## CH3F on the (001) face of Al/Cu-terminated η2-CuAl in the b < c < a setting
rev-vdW-DF2 results
zero-point energy change on adsorption (ΔZPE): 0.03 eV
net atoms-in-molecules (AIM) charge of the adsorbate: -0.10 e
ΔΦ (after minus before adsorption) at one adsorbate per 1.23 nm²: -0.61 eV
highest harmonic wavenumber of the adsorbate: 3087 cm^-1

## CH3I on a C54 TiSi2(131) surface terminated by both Si and Ti atoms (indexed with a < b < c)
rev-vdW-DF2 results
zero-point energy change on adsorption (ΔZPE): 0.02 eV
net atoms-in-molecules (AIM) charge of the adsorbate: -0.01 e
ΔΦ (after minus before adsorption) at one adsorbate per 1.11 nm²: -0.55 eV
highest harmonic wavenumber of the adsorbate: 3104 cm^-1

## Al(CH3CH(CH2)CH3)3 adsorbed on Al-terminated Ni2Al3(10-11)
rev-vdW-DF2 results
remark: some starts fell apart, so it may be short-lived
zero-point energy change on adsorption (ΔZPE): -0.02 eV
net atoms-in-molecules (AIM) charge of the adsorbate: -0.62 e
ΔΦ (after minus before adsorption) at one adsorbate per 1.93 nm²: -0.17 eV
highest harmonic wavenumber of the adsorbate: 3007 cm^-1

## RuCl3(ads) on RuAl(110) with Al/Ru termination
rev-vdW-DF2 results
remark: some starts fell apart, so it may be short-lived
zero-point energy change on adsorption (ΔZPE): 0.03 eV
net atoms-in-molecules (AIM) charge of the adsorbate: -1.66 e
ΔΦ (after minus before adsorption) at one adsorbate per 1.01 nm²: 0.14 eV
highest harmonic wavenumber of the adsorbate: 278 cm^-1

## Al(EtCp) adsorbed on Al-terminated NiAl(100)
rev-vdW-DF2 results
remark: an adsorbate's ring lies on the surface, and has nearly left its metal
zero-point energy change on adsorption (ΔZPE): -0.08 eV
ΔΦ (after minus before adsorption) at one adsorbate per 1.0 nm²: -0.08 eV
highest harmonic wavenumber of the adsorbate: 2998 cm^-1

## adsorbed IrF3 on Ir(100)
rev-vdW-DF2 results
zero-point energy change on adsorption (ΔZPE): 0.03 eV
net atoms-in-molecules (AIM) charge of the adsorbate: -0.68 e
ΔΦ (after minus before adsorption) at one adsorbate per 1.19 nm²: 0.51 eV
highest harmonic wavenumber of the adsorbate: 612 cm^-1

## Al(N(CH3)2)2Cp adsorbed on Al-terminated D023-ZrAl3(110)
rev-vdW-DF2 results
zero-point energy change on adsorption (ΔZPE): 0.07 eV
net atoms-in-molecules (AIM) charge of the adsorbate: -1.15 e
ΔΦ (after minus before adsorption) at one adsorbate per 2.45 nm²: -0.53 eV
highest harmonic wavenumber of the adsorbate: 3160 cm^-1